Simulation summary

compound  symmetry  system  functional  remark  result
RuAl  Pm-3m  Si migration by the vacancy mechanism, starting from Si on Ru's site and a vacancy of Ru, whose lowest pair has Si moved to Al's site  RPBE on r2SCAN geometries  not checked against measurements; the host rearranges differently round the pair and the lone vacancy  solute-vacancy binding energy (positive if they attract) 1.13 eV
gas-phase conversion of WH(CH3)5 to WH2(CH3)4 via protonolysis by H2 with release of CH4  -  -  r2SCAN-D4//ωB97X-D3(BJ)  the same calculation in ωB97M-V missed its lab check on activation energies  activation enthalpy at 298 K (from separated reactants, singlet path) 27.6 kJ/mol
h-BN  P63/mmc  B on N's site next to B on N's site, at the measured lattice, charge -2, atom: N with 3 B at 1.38 to 1.44 Å, 2.5 Å from the defect  HSE06 ΔSCF on r2SCAN geometries  such values missed their lab check  core-level N 1s binding-energy shift (relative to the perfect crystal) -2.88 eV
baddeleyite-type HfO2  -  calcium–nitrogen complex (CaHf–NO), charge 0, spin 1/2, on the O site with 3 Hf at a mean 2.08 Å, about C1 symmetry, nucleus: Hf with 7 O at 2.07 to 2.24 Å and 1 N at 2.28 Å, 2.28 Å from the atom with the most spin  PBEsol on HSE06 geometries  the isotropic part lacks core polarization  isotropic ¹⁷⁷Hf hyperfine coupling a -8.40 MHz; axial ¹⁷⁷Hf hyperfine coupling b (A∥ = a + 2b) -0.38 MHz
Ta interfacial diffusion along the coincidence boundary between Rh(111) and 3C-SiC(111) terminated by Si  -  matched at 4:3 surface cells, rotated by 30°, SiC strained by 0.7% and 0.7%  GGA-PBEsol  the same calculation in r2SCAN missed its lab check; an idealized interface  energy of the substitutional Ta above the most stable state of Ta there 0.00 eV; energy of the pair of substitutional Ta and a vacancy on Rh sites above the most stable state of Ta there 1.43 eV
zinc blende AsIn  F-43m  magnesium at an interstitial site (Mg_i), charge +2  GGA-PBEsol  the host's gap nearly or wholly closes in this functional  on-site force constant of Mg (in any direction) 4.9 eV/Å²
Ti on Ga's site near the interface of amorphous Al2O3 on β-Ga2O3(-201)  -  2.3 Å into the β-Ga2O3 from interface 1  HSE  one site in one model; shallow levels aren't counted  stable charge with the Fermi level at the VBM of β-Ga2O3 1 e; stable charge with the Fermi level at the CBM of β-Ga2O3 0.00 e
gas-phase complex formed between RuCl4 and HN(CH3)2 before protolysis releases HCl and leaves Ru(N(CH3)2)Cl3  -  singlet  ωB97M-V//ωB97X-D3(BJ)  not checked against measurements; a ground state's spin is unsure; spin-contaminated  enthalpy at 298 K relative to the separated reactants -123.0 kJ/mol
the aqueous cleavage of the Si-H bond of SiF3-H by HF2⁻ with NH4⁺  -  3 further explicit waters, etchant at 1 mol/L, its parts already together, associative path  ωB97M-V/SMD//B3LYP-D4  this method missed its lab check  electronic energy of the reactant complex relative to the separated reactants -21.5 kJ/mol; electronic energy of the first intermediate relative to the separated reactants (adduct) -39.6 kJ/mol; electronic energy of the second transition state relative to the separated reactants (Si-F forms) -37.1 kJ/mol; electronic energy of the second intermediate relative to the separated reactants (adduct) -74.0 kJ/mol; electronic energy of the third transition state relative to the separated reactants (Si-O breaks and H transfer) -61.7 kJ/mol; electronic energy of the third intermediate relative to the separated reactants (adduct) -75.0 kJ/mol
bare Ru(0001)  -  band of the C-H stretch of CH3 bonded to N (the highest in wavenumber of 4 such; 2 modes per cell) at the reacting site after the step Ti(NMe2)4 → Ti(NMe2)3* + NMe2*, 1.0 nm² cell  r2SCAN+rVV10  such values missed their lab check in r2SCAN+rVV10; the product may have lower forms  harmonic wavenumber (intensity-weighted mean) 3114 cm-1; anharmonic wavenumber (Morse estimate) 2983 cm-1; harmonic wavenumber with D in place of H 2299 cm-1
unsupported 6-cation-layer (010) slab cleaved from ferroelectric o-Hf0.5Zr0.5O2 (Pca21)  -  polar axis c, Hf and Zr in alternate planes, with 4 H2O taken up on each face per 27 Å² cell  r2SCAN+rVV10  not checked against measurements  change from the bulk in the spacing between cation layers 1 and 2 (counted from the surface, mean of both faces) -1.6 %; change from the bulk in the spacing between cation layers 3 and 4 (counted from the surface, mean of both faces) -0.3 %
the reaction SiCl2N(C(CH3)(NCH3))(CH3)* → Me-amd* + SiCl2* on Co/Si-terminated CoSi2(110)  -  Me-amd: N,N'-dimethylacetamidinate  optB88-vdW//rev-vdW-DF2  the same calculation in rev-vdW-DF2 missed its lab check  activation barrier from the adsorbed reactant 0.17 eV
diamond(100)-(2×1), with one H on each dimer atom, after replacing 15.8 H per nm² by F  -  removal of one surface atom as CF4(g), 1.01 nm² cell  rev-vdW-DF2//r2SCAN+rVV10  not checked against measurements; an upper bound  removal energy (at the easiest site found, with any ligands taken from the surface) 7.02 eV
pristine Mo(110)  -  band of the C-H stretch of CH3 bonded to C (the higher in wavenumber of 2 such; one mode per cell) at the reacting site before the step Et* + H* → C2H6 (earlier: C2H6 dissociates at a bond to H), 1.1 nm² cell  GGA-PBEsol  not checked against measurements  infrared intensity (per cell, field normal to the surface) 4.4 km/mol
N diffusion along the coincident-site Rh(111)/SiO2(0001) heterointerface (O-terminated α-quartz SiO2)  -  matched at 13:4 surface cells, rotated by 13.9°, SiO2 strained by -1.5% and -1.5%  RPBE  the same calculation in r2SCAN missed its lab check; an idealized interface; some host atoms leave their sites in the lowest form  segregation energy from its most stable site in bulk Rh (negative if bound) -0.86 eV
amorphous La2Si2O7  -  reaction La-O + CH3OH → La-OCH3 + H-O of one molecule with one La-O bond, at one 2.64 Å bond picked as typical, with the attacked La bonded to 8 O, and the leaving O to 1 Si and 3 La at angles of 94°, 98° and 113° to the bond  r2SCAN+rVV10  this method missed its lab check on reaction energies; a learned potential made the glass; other bonds change too; the search is unsure in glasses with a metal  reaction energy (from the free gas and the empty glass, negative if favourable) 1.31 eV